Task: estimate the LDA result for Bi2Sb2Se3STe2 (Pm).
Answer: energy of mixing from BiSbSe2Te and BiSbS2Te in the P2/m structure 0.556 meV/atom